First-principles data

According to PBEsol, HfTiNbN3 (space group I4mm) (at 3 GPa) has an electronic density of states near the Fermi level (within about 0.2 eV) of 0.380 states/eV per atom.
At the HSE06 level, Ti2MoRu (space group No. 225) shows an electronic density of states near the Fermi level (within about 0.2 eV) of 0.753 states/eV per atom and an average electron speed at the Fermi level of 5.889 10⁵ m/s.
At the WC level, Ca2Ag3 (space group No. 71) shows an electronic density of states near the Fermi level (within about 0.2 eV) of 0.460 states/eV per atom.
According to r2SCAN, CrFe4Cu (space group No. 216) has an electronic density of states near the Fermi level (within about 0.2 eV) of 0.770 states/eV per atom, a spin polarization ratio near the Fermi energy of -36.17 % and a largest local magnetic moment (spin contribution) of 3.378 μ_B.
At the PBEsol level, Sc3Pt2 (space group No. 164) shows an electronic density of states near the Fermi level (within about 0.2 eV) of 0.533 states/eV per atom, a Voigt–Reuss–Hill shear modulus of 47.40 GPa, a Hill-averaged Young's modulus of 125.5 GPa, a C11 of 175.5 GPa, a C12 of 86.17 GPa and a C13 of 90.87 GPa.
At the HSE06 level, L12 TiRh3 (+3% uniaxial strain along [111], other dimensions held) shows an electronic density of states near the Fermi level (within about 0.2 eV) of 0.617 states/eV per atom, an average electron speed at the Fermi level of 5.446 10⁵ m/s, a ΔE vs. the undeformed cell of 18.24 meV/atom and a tension-positive uniaxial stress of 13.62 GPa.
According to HSE06, LaZr2Zn (space group No. 123) has an electronic density of states near the Fermi level (within about 0.2 eV) of 0.559 states/eV per atom and an average electron speed at the Fermi level of 3.575 10⁵ m/s.
At the HSE06 level, LaRuCoB2 (space group No. 119) shows an electronic density of states near the Fermi level (within about 0.2 eV) of 0.141 states/eV per atom, a Voigt–Reuss–Hill shear modulus of 69.37 GPa, a Hill-averaged Young's modulus of 176.7 GPa, a C11 of 312.7 GPa, a C12 of 78.13 GPa and a C13 of 55.48 GPa.
According to r2SCAN+rVV10, Hf2TiRh (space group No. 123) has an electronic density of states near the Fermi level (within about 0.2 eV) of 1.179 states/eV per atom and an average electron speed at the Fermi level of 2.744 10⁵ m/s.
At the r2SCAN level, PbSiGe6 (space group No. 82) (+1% biaxial strain in the (001) plane) shows an electronic density of states near the Fermi level (within about 0.2 eV) of 0.012 states/eV per atom, a ΔE vs. the undeformed cell of 1.783 meV/atom and an average in-plane stress (σxx + σyy)/2 (tensile > 0) of 1.156 GPa.
According to PBEsol+D3, LaAl2Si2 (space group No. 164) has an electronic density of states near the Fermi level (within about 0.2 eV) of 0.380 states/eV per atom.
According to optB88-vdW, Sn2Ge5Pb (space group R3m) has an electronic density of states near the Fermi level (within about 0.2 eV) of 0.175 states/eV per atom.
According to optB88-vdW, CaPtGe (space group Imm2) (at 4.5 GPa) has an electronic density of states near the Fermi level (within about 0.2 eV) of 0.360 states/eV per atom.
At the HSE06 level, Hf2TaN3 (space group No. 71) shows an electronic density of states near the Fermi level (within about 0.2 eV) of 0.255 states/eV per atom.
At the r2SCAN+D3(BJ) level, CdGeBi2 (space group No. 122) shows an electronic density of states near the Fermi level (within about 0.2 eV) of 0.081 states/eV per atom.
At the LDA level, Cr3Al (space group No. 223) (on the lattice of Cr3Si) shows an electronic density of states near the Fermi level (within about 0.2 eV) of 0.658 states/eV per atom and a largest local magnetic moment (spin contribution) of 0.000 μ_B.